Computed values

- V4Fe3W [Im-3m, cubic]: RPA@PBEsol (remark: doubtful: it includes the strain energy of another functional's geometry) energy of mixing from VW and VFe in the Pm-3m structure 30.27 meV/atom